First-principles data

Within DFT (r2SCAN), the recoil ejection of InF from the surface of initially bare amorphous InGaZnO4, then modified (added HF: 7.7 per nm²) (kick along the outward normal to the group InF as a whole, which has 3 In-O and 2 In-F bonds to the surface and whose In lies 1.80 Å below the highest atom, 1.16 nm² cell at 0 K) (remark: a learned potential made the glass) is found to have a mean length of its In-O bonds to the surface (before the kick) of 2.13 Å, a mean length of its In-F bonds to the surface (before the kick) of 2.25 Å, a In-F bond length within the group (before the kick) of 2.05 Å, a total Bader charge of the group (before the kick) of 1.30 e, a Bader charge of the kicked In (before the kick) of 2.06 e and a mean Bader charge of the F bonded to it (before the kick) of -0.79 e. Within LAK on r2SCAN geometries, the O atom (of those within 4 Å) whose 1s level changes most at an O vacancy holding two H (charge 0) in amorphous multicomponent oxide with In, Ga and Zn cations in a mole ratio of 1:1:2 (remark: such values missed their lab check; a learned potential made the glass; some sites include a lasting rearrangement of the glass) is found to have a size of the quadrupole coupling C_Q of ¹⁷O (mean over 8 sites) of 2.51 MHz, a size of the quadrupole coupling C_Q of ¹⁷O (lowest of 8 sites) of 1.01 MHz, a size of the quadrupole coupling C_Q of ¹⁷O (highest of 8 sites) of 5.01 MHz and a scatter (1σ) of the size of the quadrupole coupling C_Q of ¹⁷O (over 8 sites) of 1.35 MHz.